| crystal | symmetry | case | method | remark | result |
|---|---|---|---|---|---|
| Cu3CoNi2P3 | Amm2 | -1% biaxial strain in the (010) plane | PET-MAD-S 1.6 (machine-learned potential) | - | total energy per atom referenced to zero strain 1.547 meV atom⁻¹; mean in-plane stress σ∥ (positive = tensile) -2.208 GPa |
| GdOPZn | R3̄m | +1% strain along the [11̄00] axis, no transverse cell relaxation | MACE-MPA-0 (machine-learned potential) | - | total energy per atom referenced to zero strain 0.945 meV atom⁻¹; uniaxial tensile stress (negative in compression) 1.754 GPa |
| Mg₇Ta | Fm3̄m | uniaxial strain ∥ [001]: +2% | MACE-MPA-0 (machine-learned potential) | - | total energy per atom referenced to zero strain 0.766 meV atom⁻¹; uniaxial tensile stress (negative in compression) 0.613 GPa |
| Cd₄SSe₂Te | P3m1 | (0001)-plane biaxial strain: -1% | PET-OMat-S (machine-learned potential) | - | total energy per atom referenced to zero strain 1.418 meV atom⁻¹; mean in-plane stress σ∥ (positive = tensile) -0.755 GPa |
| Ge₂NiPd₂Ru | P4̄m2 | (001)-plane biaxial strain: +0.5% | PET-MAD-S 1.6 (machine-learned potential) | - | total energy per atom referenced to zero strain 0.504 meV atom⁻¹; mean in-plane stress σ∥ (positive = tensile) 1.108 GPa |
| CuW | R3̄m | -2.25% equibiaxial strain in (0001), other strain components zero | EAM (force field) | - | total energy per atom referenced to zero strain 18.14 meV atom⁻¹; mean in-plane stress σ∥ (positive = tensile) -8.806 GPa |
| MgZn3O4 | Cm | +1% uniaxial strain along [001] | rigid-ion Morse (force field) | - | total energy per atom referenced to zero strain 0.358 meV atom⁻¹; uniaxial tensile stress (negative in compression) 0.985 GPa |
| D022-Ga₃Ti | - | -3% strain along the [110] axis, no transverse cell relaxation | PET-OMat-S (machine-learned potential) | - | total energy per atom referenced to zero strain 10.58 meV atom⁻¹; uniaxial tensile stress (negative in compression) -7.679 GPa |
| trigonal selenium | P3₂21 | (0001)-plane biaxial strain: +1% | MACE-MPA-0+D3(BJ) (machine-learned potential) | doubtful: it relaxed to a cell whose proportions differ from the given one's by over 8% | total energy per atom referenced to zero strain 0.435 meV atom⁻¹; mean in-plane stress σ∥ (positive = tensile) 0.239 GPa |
| monoclinic cesium dihydrogen phosphate | P2₁/m | -4.5% strain along the [001] axis, no transverse cell relaxation | AM05 | - | total energy per atom referenced to zero strain 3.860 meV atom⁻¹; uniaxial tensile stress (negative in compression) -2.109 GPa |
| Ti3IrSi4 | Pm | -3% uniaxial strain along [001] | PET-OMat-S (machine-learned potential) | - | total energy per atom referenced to zero strain 4.680 meV atom⁻¹; uniaxial tensile stress (negative in compression) -3.559 GPa |
| cubic cesium lead bromide | Pm3̄m | (111)-plane biaxial strain: +1% | PET-OMat-S (machine-learned potential) | - | total energy per atom referenced to zero strain 0.490 meV atom⁻¹; mean in-plane stress σ∥ (positive = tensile) 0.184 GPa |
| Co₂P₂Sr | I4/mmm | uniaxial strain ∥ [001]: -0.8% | CHGNet 0.3.0 (machine-learned potential) | - | total energy per atom referenced to zero strain 0.183 meV atom⁻¹; uniaxial tensile stress (negative in compression) -0.399 GPa |
| CdZnO2 | Cm | -0.75% biaxial strain in the (001) plane | CHGNet 0.3.0 (machine-learned potential) | - | total energy per atom referenced to zero strain 0.566 meV atom⁻¹; mean in-plane stress σ∥ (positive = tensile) -0.823 GPa |
| Ti2TaNbRu4 | P4/mmm | +2.4% biaxial strain in the (001) plane, other dimensions held | PBEsol | doubtful | total energy per atom referenced to zero strain 25.49 meV atom⁻¹ |
| MgZnO2 | Cm | +2.4% uniaxial strain along [010], other dimensions held | SevenNet-0 (machine-learned potential) | - | total energy per atom referenced to zero strain 4.313 meV atom⁻¹; uniaxial tensile stress (negative in compression) 4.599 GPa |
| GeNiTi | Pnma | (010)-plane biaxial strain: -1.2% | PET-OMAD-S (machine-learned potential) | - | total energy per atom referenced to zero strain 3.277 meV atom⁻¹; mean in-plane stress σ∥ (positive = tensile) -3.181 GPa |
| BaO₄RuSr | I4mm | (001)-plane biaxial strain: -1% | PET-MAD-S 1.6 (machine-learned potential) | - | total energy per atom referenced to zero strain 2.932 meV atom⁻¹; mean in-plane stress σ∥ (positive = tensile) -3.302 GPa |
| Au₂PPbSb | Amm2 | (001)-plane biaxial strain: +3% | SevenNet-l3i5 (machine-learned potential) | - | total energy per atom referenced to zero strain 2.053 meV atom⁻¹; mean in-plane stress σ∥ (positive = tensile) 0.321 GPa |
| IGZO | R3m | (0001)-plane biaxial strain: +1% | PBEsol | - | total energy per atom referenced to zero strain 1.894 meV atom⁻¹; mean in-plane stress σ∥ (positive = tensile) 2.550 GPa |
| MgAgAs-type AuHoSn | - | (001)-plane biaxial strain: +3% | MACE-MPA-0 (machine-learned potential) | - | total energy per atom referenced to zero strain 19.18 meV atom⁻¹; mean in-plane stress σ∥ (positive = tensile) 4.056 GPa |
| Mo₂Ta₂W | Fmmm | (001)-plane biaxial strain: -1.5% | PET-OMat-S (machine-learned potential) | - | total energy per atom referenced to zero strain 8.081 meV atom⁻¹; mean in-plane stress σ∥ (positive = tensile) -5.300 GPa |
| magnesium germanium nitride | P3m1 | -2.25% equibiaxial strain in (0001), other strain components zero | PBEsol | - | total energy per atom referenced to zero strain 15.25 meV atom⁻¹; mean in-plane stress σ∥ (positive = tensile) -8.897 GPa |
| Al₄AsP₃ | Cm | +3.6% equibiaxial strain in (001), other strain components zero | GFN1-xTB (tight binding) | - | total energy per atom referenced to zero strain 24.92 meV atom⁻¹; mean in-plane stress σ∥ (positive = tensile) 4.778 GPa |
| CMo₂N₃Ti₂ | Imm2 | +4.5% shear deformation between [001] and [100] | MACE-MPA-0 (machine-learned potential) | - | total energy per atom referenced to zero strain 8.643 meV atom⁻¹; shear stress 6.178 GPa |
| Al₂NP | R3m | (0001)-plane biaxial strain: -1.2% | vdW-DF-cx | - | total energy per atom referenced to zero strain 2.715 meV atom⁻¹; mean in-plane stress σ∥ (positive = tensile) -2.350 GPa |
| alpha-quartz-type gallium arsenate | - | (101̄0)-plane biaxial strain: -0.8% | PET-MAD-S 1.6 (machine-learned potential) | - | total energy per atom referenced to zero strain 0.444 meV atom⁻¹; mean in-plane stress σ∥ (positive = tensile) -0.644 GPa |
| 3C-silicon carbide | - | +2% equibiaxial strain in (001), other strain components zero | PET-MAD-S 1.6+D3(BJ) (machine-learned potential) | - | total energy per atom referenced to zero strain 12.15 meV atom⁻¹; mean in-plane stress σ∥ (positive = tensile) 9.143 GPa |
| Al₂CoNi | P4/mmm | (001)-plane biaxial strain: +3% | EAM (force field) | - | total energy per atom referenced to zero strain 15.22 meV atom⁻¹; mean in-plane stress σ∥ (positive = tensile) 7.103 GPa |
| CoNiSi₄ | C2/m | uniaxial strain ∥ [001]: +1.5% | GFN1-xTB (tight binding) | - | total energy per atom referenced to zero strain 0.568 meV atom⁻¹; uniaxial tensile stress (negative in compression) 0.837 GPa |
| BiCs₂F₆Rb | Fm3̄m | (001)-plane biaxial strain: +1.6% | PET-OMat-S (machine-learned potential) | - | total energy per atom referenced to zero strain 2.295 meV atom⁻¹; mean in-plane stress σ∥ (positive = tensile) 0.888 GPa |
| LiGaGe | P63mc | -1% biaxial strain in the (0001) plane | PBEsol | - | total energy per atom referenced to zero strain 1.792 meV atom⁻¹; mean in-plane stress σ∥ (positive = tensile) -1.676 GPa |